DFT-r2SCAN gives CaSr<sub>3</sub>Ba<sub>2</sub> [C2/c] a minimum Sr–Ca interatomic distance of 3.92 Å and a Ba–Ba nearest-neighbor distance of 4.19 Å.

DFT-r2SCAN predicts that Pd9PtCu2 [P4/mmm] has a Pd 4d contribution to N(E<sub>F</sub>) in states per eV per Pd atom of 1.39, a Pt 5d contribution to N(E<sub>F</sub>) in states per eV per Pt atom of 1.82 and a Cu 3d contribution to N(E<sub>F</sub>) in states per eV per Cu atom of 0.28.